Calculated properties

When a neutral lanthanum vacancy defect (Vac_La) in La₂WO₆ [P2₁/c, No. 14] (36-atom cell) is calculated with r²SCAN (remark: doubtful), the computed largest gap near EF is 2.316 eV.
When the (010) surface of Sc6GeTe5 [C2/m] (12.2 Å film) is calculated with HSE, the average DOS within approximately ±0.2 eV of the Fermi level is 0.482 states/eV per atom.
When a neutral iron vacancy defect (Vac_Fe) (site 3 of 4) in Hf₃Fe₈Ga [Cm, No. 8] (36-atom cell) is calculated with r²SCAN+rVV10, the average DOS within approximately ±0.4 eV of the Fermi level is 0.630 states/eV per atom, the spin polarization P close to the Fermi level is -24.16 %, the net spin magnetic moment per cell is 44.68 μ_B and the largest local magnetic moment (spin contribution) is 2.560 μ_B.
We ran LDA on an aluminum-on-cadmium substitution (Al_Cd) (next to 3 S and 1 Se) in Cd₂Zn₄S₅Se [Pm, No. 6] (1 in 4) and found that its computed largest gap near EF is 1.207 eV and its computed energy of the lowest unoccupied state relative to the highest occupied state is 0.000 eV.
When B₂PAs(110) surface [I4̄2d, No. 122] (6.6 Å film) is calculated with HISS, the computed band-gap energy is 1.75 eV.
When LaIrSn(101̄0) surface [P6̄2m, No. 189] (6.4 Å film) is calculated with HSE (remark: doubtful: it includes the strain energy of another functional's geometry), the γ_surf is 1.12 J m-2.
We ran GGA-PBEsol on CaIn₃Bi₂ [C2/c, No. 15] and found that its computed band-gap energy is 0.00 eV.
When Li substituting for Cu (site 5 of 5) in AgCu7 [P2/m] (1 in 28) is calculated with GGA-PBEsol, the average DOS within approximately ±0.4 eV of the Fermi level is 0.293 states/eV per atom.